We ran DFT (r2SCAN) on Re substituting for Mn (site 1 of 2) in ZnMnSiO5 (P-1) (1 in 4) (remark: not the ground state) and found that its cell length a is 5.134 Å, its lattice parameter b is 5.449 Å, its unit-cell parameter c is 7.035 Å, its doped-site bond distance d_avg, averaged over the 6 nearest neighbours is 1.928 Å and its change in cell volume per atom is 5.376 %.

When a Sn-on-Mo substitution (Sn_{Mo}) in Mg2Mo3O8 (P63mc) (1 in 6) is calculated with DFT (r2SCAN) (remark: doubtful: this method may have relaxed the cell to another structure than the given one), the cell length a is 5.953 Å, the unit-cell parameter c is 10.05 Å, the doped-site bond distance d_avg, averaged over the 6 nearest neighbours is 2.048 Å and the change in cell volume per atom is 1.344 %.

When a Sb-on-Co substitution (Sb_{Co}) (12-fold site) in antiperovskite Co4N (1 in 28) is calculated with DFT (r2SCAN), the cell length a is 3.728 Å, the doped-site bond distance d_avg, averaged over the 12 nearest neighbours is 2.685 Å and the change in cell volume per atom is 1.879 %.

When TiAl8 (I4/mmm) is calculated with DFT (r2SCAN), the cell length a is 8.579 Å, the unit-cell parameter c is 3.894 Å, the density is 3.056 g/cm3, the average distance from each atom to its closest neighbor is 2.790 Å and the separation of the closest pair of atoms is 2.785 Å.